Computed values

Compound  Symmetry  System  Method  Remark  Result
Y2RuPt3Ga4  P-4m2  neutral Ga vacancy (site 1 of 3), 30-atom cell  DFT-PBEsol  -  density of states within about 0.4 eV of the Fermi level 0.514 states/eV per atom
intermetallic Ru2Ni(001)  Cmcm  8.4 Å thin film  DFT-HSE06  -  work function 5.10 eV
intermetallic CoPt4Ni4(100)  I4/mmm  4.0 Å thin film  HISS  -  net magnetic moment 0.98 μB/atom
BaRh4O8 (barium rhodium oxide)  R-3m  point defect Se_O (site 1 of 2), 1-in-16 replacement  DFT-r2SCAN  -  substitution energy 1.20 eV
intermetallic Sr3CaZn2(110)  P4/mmm  8.2 Å thin film  DFT-PBEsol  -  computed band gap 0.00 eV
Sc3As2S(10-10)  P-3m1  13.1 Å thin film  optPBE-vdW  -  work function 4.10 eV
W4MoN5 (tungsten molybdenum nitride)  P-6m2  point defect Bi_W (site 1 of 2), 1-in-16 replacement  DFT-PBEsol  -  density of states within about 0.4 eV of the Fermi level 0.375 states/eV per atom
CaPt4P2 (calcium platinum phosphide)  P42/mnm  point defect V_P^{0}, 28 atoms/cell  v2-sregTM  -  density of states within about 0.4 eV of the Fermi level 0.447 states/eV per atom
WFeCo2  P4/mmm  Ru substituting for Fe, 1 in 8  DFT-r2SCAN  doubtful: the cells may be in different spin or electronic states, so their differences needn't come from the stated change  substitution energy -0.44 eV
Ag2Cu2O3 (silver copper oxide)  Fddd  point defect As_O (next to 4 Cu), 1-in-12 replacement  DFT (LDA)  doubtful: it includes the strain energy of another functional's geometry  substitution energy 2.11 eV
Y2OBr2  C2/m  two-dimensional crystal, number of layers: 2  HSE06+D3(BJ)  -  computed band gap 0.41 eV
Hf2TaS2Se4  P3m1  neutral S vacancy (next to 3 Ta), 36-atom cell  rVV10  -  density of states within about 0.4 eV of the Fermi level 0.271 states/eV per atom